Crystal  Case  Method  Remark  Q_Bader of O (ground state) [e]  net Bader charge of the core-ionized oxygen atom, core-hole charge included [e]
hydroxylated (1̄11) surface of monoclinic HfO₂ with 2.3 terminal and 2.3 bridging OH groups per nm²  surface O atom (bonded to Hf, and to Sn of the adsorbate; level with the adsorbate-free surface's top heavy atom) beside the adsorbed product of the step O-H* + O-Sn(NMe2)3* → (O)2Sn(NMe2)2* + HNMe2 (earlier: Sn(NMe2)4 binds at O-H and loses NMe2 as HNMe2), areal coverage of 0.76 per square nanometer  r2SCAN on r2SCAN+rVV10 geometries  the product may have lower forms  -1.23  -0.74